First-principles data

Task: estimate the PBEsol on HSE06 geometries result for a Si dangling bond (backed by three Si, a model of the Pb1 centre) (charge +1; 1.4 Å into the Si from the interface; nearest its centre are Si at 0.0 Å, Si at 2.3 Å and Si at 2.3 Å) in a stack of SiO2 on Si(001) (model 3) (remark: atoms' shifts narrowly missed their lab check; one small model of the interface).
Answer: defect-induced Si 2p BE shift in the initial-state approximation (one atom, 0.0 Å from the defect center) 1.41 eV, initial-state Si 2p core-level shift (CLS) in binding energy due to the defect for a single atom at 2.3 Å from its centre (lower in value of 2 inequivalent sites there) 0.56 eV, initial-state contribution to the defect-induced Si 2p binding-energy shift ΔE_B of an individual atom 2.3 Å from the defect center (algebraically higher of 2 distinct shifts at that distance) 0.67 eV, defect-induced Si 2p BE shift in the initial-state approximation (one atom, 2.4 Å from the defect center) 0.60 eV, defect-induced Si 2p BE shift in the initial-state approximation (one atom, 3.1 Å from the defect center) 0.62 eV and defect-induced O 1s BE shift in the initial-state approximation (one atom, 3.2 Å from the defect center) 0.44 eV